Calculated properties

Compound & Space group & Case & Method & Remark & Surface energy γ [J m-2] \\
\hline
(001)-oriented MnP-type NiGe surface & - & 11.5 Å film & r2SCAN+rVV10 & doubtful: it includes the strain energy of another functional's geometry & 1.79 \\
ferroelectric LiNbO3 & R3c & (11-20) surface, 7.8 Å film & GGA-PBE & - & 1.02 \\
(010)-oriented AlGa$_5$As$_6$ surface & Cm, No. 8 & 12.2 Å film & LDA & doubtful: it includes the strain energy of another functional's geometry & 0.78 \\
(001)-oriented cubic ZrOS surface & - & 5.7 Å film & GGA-PBEsol & - & 1.30 \\
(110)-oriented zinc-blende GaN surface & - & 7.9 Å film & GGA-PBEsol & - & 1.95 \\
(11-20)-oriented Cs$_2$HF surface & R-3m, No. 166 & 8.8 Å film & PET-MAD-S 1.6 (machine-learned potential) & - & 0.24 \\
(010)-oriented BaSrF$_2$I$_2$ surface & P2$_1$/m, No. 11 & 9.1 Å film & SevenNet-0 (machine-learned potential) & - & 0.24 \\
(010)-oriented Al$_2$Se$_3$ surface & Cc, No. 9 & 10.0 Å film & GGA-PBEsol & - & 0.41 \\